At the r2SCAN level, a-Hf₀.₆₅Ta₀.₂Al₀.₁₅O₂.₀₂ (remark: a learned potential made the glass) shows a static dielectric constant of 17.7.

At the r2SCAN with HSE06's shift level, a-As₀.₂₇Ge₀.₂₇S₀.₂₆Se₀.₂ (remark: a learned potential made the glass; this method failed a lab check: Tauc gap, between like materials) shows a calculated Tauc optical gap of 1.36 eV.

According to r2SCAN, amorphous In61Hf29Sn10 oxide (remark: a learned potential made the glass) has a static dielectric constant of 17.0.

According to r2SCAN, a-Si₀.₇₉C₀.₁₆O₀.₀₅ (2.169 g/cc) (remark: a learned potential made the glass) has a static dielectric constant of 14.2.

According to r2SCAN with HSE06's shift, a-Se₀.₅₄Si₀.₂₅Ge₀.₂₁ (remark: a learned potential made the glass; this method failed a lab check: Tauc gap, between like materials) has a calculated Tauc optical gap of 1.56 eV.

According to r2SCAN+rVV10, a-Zr₀.₅₉Si₀.₂₈Ta₀.₀₈Hf₀.₀₅O₂.₀₄ (remark: a learned potential made the glass) has a density ρ of 5.026 g/cc, a Young's modulus E of 117 GPa, an avg. CN of cations of 5.68, an average distance between bonded atoms of 2.018 Å and a formation energy per atom (E_form) of -3.40 eV per atom.

At the r2SCAN+rVV10 level, amorphous Ta48Al27Hf25 oxide (remark: a learned potential made the glass) shows a density ρ of 7.189 g/cc, a Young's modulus E of 111 GPa, an avg. CN of cations of 5.60, an average distance between bonded atoms of 1.971 Å and a formation energy per atom (E_form) of -3.23 eV per atom.

At the r2SCAN+rVV10 level, a-Al₀.₆₁Sc₀.₃₉Ox (remark: a learned potential made the glass) shows a density ρ of 3.438 g/cc, a Young's modulus E of 142 GPa, an avg. CN of cations of 5.10, an average distance between bonded atoms of 1.946 Å and a formation energy per atom (E_form) of -3.45 eV per atom.